According to r²SCAN, a film, in (010) orientation, of intermetallic NiCu2Al2 (about 7 Å thick ({001} on the underlying tetragonal axes), with Sn for the outermost Al) (remark: doubtful) has a density of states within about 0.2 eV of the Fermi level of 0.421 states/eV per atom.
According to r²SCAN+SOC, the (001) surface of Ag8Zn2Ga in C2/m (12.2 Å film) has a density of states within about 0.2 eV of the Fermi level of 0.343 states/eV per atom.
At the r²SCAN+SOC level, the (10-10) facet of intermetallic SrMgAl4 in P6/mmm, no. 191 (4.0 Å film) (remark: doubtful) shows a density of states within about 0.2 eV of the Fermi level of 0.374 states/eV per atom.
At the r²SCAN level, the (001) surface of SrIr4In6 in I-42m (15.0 Å film) shows a density of states within about 0.2 eV of the Fermi level of 0.652 states/eV per atom.
At the r²SCAN+SOC level, a two-dimensional crystal of Cu2TiTe3 (copper titanium telluride) in P21/m, no. 11 (1 layer) shows a density of states within about 0.2 eV of the Fermi level of 0.199 states/eV per atom.
At the MGGAC level, the (10-10) surface of ThNiAl in P-62m (12.0 Å film) shows a density of states within about 0.2 eV of the Fermi level of 0.625 states/eV per atom.
According to PBEsol, a film, in (110) orientation, of intermetallic MgTaPt2 (about 12 Å thick) has a density of states within about 0.2 eV of the Fermi level of 0.612 states/eV per atom.
At the PBEsol level, the (110) facet of intermetallic Hf5MoFe4 in P4/mmm, no. 123 (4.4 Å film) shows a density of states within about 0.2 eV of the Fermi level of 1.156 states/eV per atom.
According to HSE06, the (010) facet of V2TiMoO8 (vanadium titanium molybdenum oxide) in Immm, no. 71 (9.8 Å film) has a density of states within about 0.2 eV of the Fermi level of 0.090 states/eV per atom, a spin polarisation near the Fermi level of 100 % and a largest spin moment on one atom of 1.622 μB.
At the HSE06 level, the (11-20) facet of intermetallic RuCoNi2 in P-6m2, no. 187 (6.4 Å film) (remark: doubtful: the run may have ended in a false, metastable or unconverged electronic or spin state) shows a density of states within about 0.2 eV of the Fermi level of 0.260 states/eV per atom, a spin polarisation near the Fermi level of 0.95 % and a largest spin moment on one atom of 2.134 μB.
At the GAM level, the (11-20) facet of MgSc2N (magnesium scandium nitride) in P63/mmc, no. 194 (6.4 Å film) shows a density of states within about 0.2 eV of the Fermi level of 1.050 states/eV per atom.
At the HSEsol level, the (10-10) facet of intermetallic Hf2V3Fe in P63/mmc, no. 194 (8.9 Å film) shows a density of states within about 0.2 eV of the Fermi level of 0.698 states/eV per atom.
At the PBEsol level, a film, in (0001) orientation, of intermetallic CoNi2 (about 12 Å thick ({111} on the underlying cubic axes), with Cu for the outermost Ni) shows a density of states within about 0.2 eV of the Fermi level of 1.056 states/eV per atom, a spin polarisation near the Fermi level of -66.85 % and a largest spin moment on one atom of 1.591 μB.
According to HSE06, intermetallic Ru6Pt in R-3m, no. 166 has a density of states within about 0.2 eV of the Fermi level of 0.874 states/eV per atom.
According to HISS, a two-dimensional crystal of NiCuS4 (nickel copper sulfide) in C2/c, no. 15 (2 layers) (remark: doubtful: the average over energy may be far from the value at the Fermi level itself, and can even change the other way) has a density of states within about 0.2 eV of the Fermi level of 0.477 states/eV per atom.
According to r²SCAN+SOC, the (11-20) facet of Nb4GeC2Sb in P-6m2, no. 187 (4.9 Å film) has a density of states within about 0.2 eV of the Fermi level of 0.501 states/eV per atom.
At the HSEsol level, the (11-20) facet of VPdS2 (vanadium palladium sulfide) in P-6m2, no. 187 (6.1 Å film) shows a density of states within about 0.2 eV of the Fermi level of 0.319 states/eV per atom.
At the HISS level, the (100) facet of intermetallic MnFeAl2 in I-4m2, no. 119 (7.2 Å film) shows a density of states within about 0.2 eV of the Fermi level of 0.274 states/eV per atom, a spin polarisation near the Fermi level of 14.47 % and a largest spin moment on one atom of 4.166 μB.
At the r²SCAN level, the (11-20) surface of TiZnGa in P-6m2 (16.7 Å film) shows a density of states within about 0.2 eV of the Fermi level of 0.479 states/eV per atom.
At the rev-vdW-DF2 level, intermetallic AgCu4 in C2/m, no. 12 shows a density of states within about 0.2 eV of the Fermi level of 0.293 states/eV per atom.
According to r²SCAN, the (10-10) surface of Sn3BiTe4 in R-3m (6.6 Å film) has a density of states within about 0.2 eV of the Fermi level of 0.255 states/eV per atom.
At the HSE12s level, the (11-20) facet of LaZnSi (lanthanum zinc silicide) in P63/mmc, no. 194 (6.3 Å film) shows a density of states within about 0.2 eV of the Fermi level of 0.507 states/eV per atom.
According to r²SCAN, a (111) film of MoO2 (about 8 Å thick, with Se for the outermost O) has a density of states within about 0.2 eV of the Fermi level of 0.530 states/eV per atom, a spin polarisation near the Fermi level of 1.09 % and a largest spin moment on one atom of 1.742 μB.
According to r²SCAN+rVV10, the (110) facet of intermetallic Nb5WMn4 in P4/mmm, no. 123 (8.7 Å film) has a density of states within about 0.2 eV of the Fermi level of 0.757 states/eV per atom, a spin polarisation near the Fermi level of -9.42 % and a largest spin moment on one atom of 3.252 μB.
According to PBEsol, the (11-20) facet of ZnCuOS in P3m1, no. 156 (6.6 Å film) has a density of states within about 0.2 eV of the Fermi level of 0.454 states/eV per atom.
At the PBEsol level, the (001) facet of intermetallic Au6CuIn2 in P42/mnm, no. 136 (8.0 Å film) (remark: doubtful) shows a density of states within about 0.2 eV of the Fermi level of 0.406 states/eV per atom.
According to r²SCAN, the (110) facet of intermetallic HfTa4Ir5 in P4/mmm, no. 123 (4.1 Å film) has a density of states within about 0.2 eV of the Fermi level of 0.926 states/eV per atom.
At the sX-LDA level, the (110) facet of intermetallic Ca2MgAu in P4/mmm, no. 123 (7.6 Å film) (remark: doubtful) shows a density of states within about 0.2 eV of the Fermi level of 0.768 states/eV per atom.
At the SCAN+rVV10 level, the (100) facet of TiRhSi (titanium rhodium silicide) in Pnma, no. 62 (12.4 Å film) shows a density of states within about 0.2 eV of the Fermi level of 0.664 states/eV per atom.
At the r²SCAN+D3(BJ)-ATM+SOC level, the (110) facet of intermetallic Ag9Cu in P4/m, no. 83 (13.5 Å film) shows a density of states within about 0.2 eV of the Fermi level of 0.275 states/eV per atom.
According to HSE06, Sn2Zr4CN in P-3m1, no. 164 has a density of states within about 0.2 eV of the Fermi level of 0.333 states/eV per atom.
At the HSE06 level, the (100) facet of Fe2Y3B2N3 in I4/mmm, no. 139 (3.4 Å film) shows a density of states within about 0.2 eV of the Fermi level of 0.273 states/eV per atom and a largest spin moment on one atom of 2.885 μB.